Calculated properties

Pb2ZrTiO6 [P4mm] by MACE-MPA-0+D3(BJ) (machine-learned potential) => energy relative to the Cm structure -6.24 meV/atom
ordered Ba0.5Sr0.5NbO3 [Fm-3m] by GGA-PBEsol => Poisson's ratio (Hill average) 0.291, longitudinal speed of sound in a polycrystal 7.009 km/s, transverse speed of sound in a polycrystal 3.807 km/s, elastic Debye temperature 533.9 K
PtPb3Se3Te [P4/mmm] by PW91 (remark: doubtful: it includes the strain energy of another functional's geometry) => formation energy -0.2 eV/atom
BaCu2O2 [I41/amd] by SevenNet-l3i5 (machine-learned potential) => formation energy -1.3 eV/atom